Calculated properties

clean Cu(110) surface, Cl atom (bonded to 2 Cu of the surface) of the adsorbed product of the step MoCl5 → MoCl4* + Cl*, coverage 0.93 per nm² | r²SCAN on r²SCAN+rVV10 geometries (remark: the product may have lower forms) | Q_Bader of Cl (ground state): -0.54 e | Bader charge on Cl in the core-hole state, including the charge of the hole: 0.01 e | number of electrons gained by the adsorbate on core-hole formation from Bader analysis, which overestimates the charge transfer: 0.57
Ti2AlN (P63/mmc), Cl trapped at a vacancy of N, Cl next to 6 Ti | r²SCAN | Bader charge on Cl: -1.21 e | Cl Bader volume: 15.5 Å^3
clean monoclinic HfO₂(-111) surface, Cl atom (bonded to Ta; Cl-Ta 2.31 Å; one of 2 alike) of intact adsorbed TaCl5, coverage 0.76 per nm² | r²SCAN on r²SCAN+rVV10 geometries | Q_Bader of Cl (ground state): -0.52 e | Bader charge on Cl in the core-hole state, including the charge of the hole: 0.10 e | number of electrons gained by the adsorbate on core-hole formation from Bader analysis, which overestimates the charge transfer: 0.17 | spread of initial-state Cl 2p3/2 binding-energy shifts over like sites (maximum minus minimum): 0.17 eV
additional Cl atom in a-Ti₄₂C₁₇N₄₁, in one cell, at the highest saddle of the easiest endless path, with nearby atoms Ti 2.21, Ti 2.30, Ti 2.33, C 2.36 Å away | r²SCAN (remark: a learned potential made the glass) | Cl Bader charge: -0.63 e | Cl partial volume (approx.): 25.4 Å^3 | displacement of the most displaced host atom (Ti): 1.03 Å
clean Al(111) surface, Cl atom (bonded to Al of the surface) of the adsorbed product of the step WCl5 → WCl4* + Cl*, coverage 0.91 per nm² | r²SCAN on r²SCAN+rVV10 geometries (remark: the product may have lower forms) | Q_Bader of Cl (ground state): -0.81 e | Bader charge on Cl in the core-hole state, including the charge of the hole: -0.09 e | number of electrons gained by the adsorbate on core-hole formation from Bader analysis, which overestimates the charge transfer: 0.41
AlN(10-10), with one OH on each top Al and one H on each top N, Cl atom (bonded to Mo; one of 2 alike) of intact adsorbed MoO2Cl2, coverage 1.08 per nm² | r²SCAN on r²SCAN+rVV10 geometries (remark: the surface is metastable, as it has a lower form) | Q_Bader of Cl (ground state): -0.57 e | Bader charge on Cl in the core-hole state, including the charge of the hole: 0.07 e | number of electrons gained by the adsorbate on core-hole formation from Bader analysis, which overestimates the charge transfer: 0.13
2H-tungsten(IV) selenide, Cl_Se–Ta_W, 2H polytype, at the measured lattice, charge 0, atom: Cl with 2 W at 2.47 Å and 1 Ta at 2.50 Å, part of the defect | r²SCAN | QTAIM atomic charge of Cl in the ground state: -0.59 e
clean TiN(100), Cl atom (bonded to Mo, and to Ti of the surface; one of 3 alike) of intact adsorbed MoOCl4, coverage 0.86 per nm² | r²SCAN on r²SCAN+rVV10 geometries (remark: partly dissociated, with a bond stretched by over 18%; may be in another magnetic state; may include a change of magnetic state) | Bader charge on Cl in the core-hole state, including the charge of the hole: -0.02 e | number of electrons gained by the adsorbate on core-hole formation from Bader analysis, which overestimates the charge transfer: 0.66